Calculated properties

chalcopyrite LiAlTe2, Al-on-Te antisite; r²SCAN+rVV10 with HSE06 band edges (remark: further charges may be stable); no-phonon line energy for electron trapping by the defect in charge state +1 1.72 eV; E_rel (e⁻ capture at q = +1) 0.59 eV; mean energy of the phonons coupled to electron capture by a center of charge +1 21 meV; classical energy barrier to non-radiative electron capture by the defect in charge state +1 0.53 eV; photoluminescence peak energy for radiative recombination of a conduction-band electron with the defect in charge state +1 1.12 eV; spectral width of the emission at T = 300 K (e⁻ capture, initial q = +1) 0.42 eV
BaLaIr (P-3m1); r²SCAN+rVV10; geometric thickness of one layer (without vdW radii) 7.85 angstrom; lattice strain on going from bulk to free-standing monolayer 0.3 %; d_interlayer (bulk) 12.49 angstrom; shortest interlayer contact 4.59 angstrom
Si, defect pair of a Sb substitutional and a S substitutional; r2SCAN meta-GGA; pairing energy (positive means attraction) for S_Si^0 + Sb_Si^+1 → (S_Si–Sb_Si)^+1 0.86 eV
CdC4N2H4Cl2 (C2/m), Cd vacancy; r²SCAN+rVV10 with HSE06 band edges (remark: further charges may be stable); number of unpaired spins in charge state +2 0.00; number of unpaired spins in charge state +1 1; number of unpaired spins in charge state 0 2; number of unpaired spins in charge state -1 1; number of unpaired spins in charge state -2 0.00
As2SO6 (P21212), F on O's site, site 4c at 0.09 0.24 0.87, in the growth that favours it most; r²SCAN+rVV10 with HSE06 band edges (remark: further charges may be stable); formation energy at the VBM for charge state +1 -1.32 eV; formation energy at the VBM for charge state 0 1.75 eV; formation energy at the VBM for charge state -1 4.79 eV
Ni3GeS4(1 1 1) surface (C2), S termination above 3 S, from the bulk band edges; HSE06 hybrid DFT; ionization potential 6.08 eV
Na2PdP2O7 (C2/c), H interstitial defect; DD-RSH-CAM; (+1/0) level relative to the valence band maximum 4.01 eV; (+1/0) level's depth below the conduction band minimum 2.99 eV; (0/−1) level relative to the valence band maximum 5.48 eV; (0/−1) level's depth below the conduction band minimum 1.52 eV
ordered AgInTe0.5Se1.5 (C2), Sn-on-In substitution; HSE06 hybrid DFT; (+1/0) level relative to the valence band maximum 0.92 eV; (+1/0) level's depth below the conduction band minimum 0.01 eV
m-HfO2, defect pair of a Sr-on-Hf substitution and a N-on-O substitution; r2SCAN meta-GGA (remark: N_O–Sr_Hf(0) has rearranged away from the named sites; the host may rearrange around N_O–Sr_Hf(0)); (+2/0) level relative to the valence band maximum 1.08 eV; (0/−1) level relative to the valence band maximum 1.49 eV
Ag2InBSe4(1 1 0) surface (I-4), Se termination above AgIn, from the bulk band edges; r2SCAN meta-GGA; electron affinity 4.58 eV
ordered CaPt2Ga1.5Al0.5(1 0 1) surface (P-4m2), 2 Ca termination above PtAl; r2SCAN meta-GGA; work function Φ 2.57 eV
luzonite Cu3AsS4, Mn-on-Cu substitution, site 4d at 0 0.5 0.25, in the growth that favours it most; r²SCAN with HSE06 band edges (remark: further charges may be stable); defect formation energy with EF halfway between the VBM and CBM 2.04 eV
TiTe5 (Cm); r²SCAN+rVV10; area-normalized exfoliation energy 19.3 meV Å⁻²; E_exfoliation 86 meV per atom; vacuum level difference between the two sides of the monolayer 0.04 eV
LiYbO2 (I41/amd), (103) surface, ending in Li over O and O; r2SCAN meta-GGA; sphere-integrated magnetisation of the outermost ytterbium atoms 0.90 μ_B
CdInAsS (R3m), As on S's site, in the growth that favours it most; r²SCAN+rVV10 with HSE06 band edges; defect formation energy with EF halfway between the VBM and CBM 0.38 eV
Sr2Ti3O8 (C2/m), Li-on-Sr substitution, in the growth that favours it most; r²SCAN with HSE06 band edges; defect formation energy with EF halfway between the VBM and CBM 0.49 eV
Na2OsO4(11-20) surface (P-62m), 2 Na termination above 2 O, from the bulk band edges; r2SCAN meta-GGA; ionization potential 3.48 eV
ordered Mg0.5Zn0.5HfRh2(10-11) surface (R-3m), a half layer of Mg termination above Rh; r2SCAN meta-GGA; average surface stress (fxx + fyy)/2 (positive in tension) 3.3 N/m
CaAl2Te4 (P4/nbm), Al-on-Te antisite; DD-RSH-CAM (remark: further charges may be stable); (+3/+1) level relative to the valence band maximum 0.45 eV; (+3/+1) level's depth below the conduction band minimum 1.75 eV; (+1/0) level relative to the valence band maximum 1.46 eV; (+1/0) level's depth below the conduction band minimum 0.74 eV; (0/−1) level relative to the valence band maximum 1.74 eV; (0/−1) level's depth below the conduction band minimum 0.46 eV
BaSb2O6 (P-31m), N-on-O substitution; r²SCAN with HSE06 band edges; number of unpaired spins in charge state +1 2; number of unpaired spins in charge state 0 1; number of unpaired spins in charge state -1 0.00
Ag3SeF8 (C222), (001) surface, ending in half a plane of AgF2 over Ag; r2SCAN meta-GGA; work function Φ 6.71 eV
La2Si3O9 (C2/m), (001) surface, ending in half a plane of O over 2 O and Si, from the bulk band edges; r2SCAN meta-GGA; ionization potential 6.91 eV
ZnFeF4(0 1 0) surface (Cmmm), F termination above ZnFeF2; r²SCAN+U; sphere-integrated magnetisation of the outermost iron atoms 3.42 μ_B
BaLa2ZnS5 (I4/mcm), Al-on-Zn substitution, in the growth that favours it most; r²SCAN with HSE06 band edges; defect formation energy with EF halfway between the VBM and CBM -0.79 eV